First-principles data

InGaZnO₄ in a low-density amorphous state at 5.24 g/cm³, Ga atom (bonded to 4 O at 1.81 to 1.86 Å), no defects, quench #4 by r2SCAN (remark: such values missed their lab check; a learned potential made the glass) => quadrupole coupling C_Q of ⁷¹Ga 16.0 MHz, field-gradient asymmetry η 0.41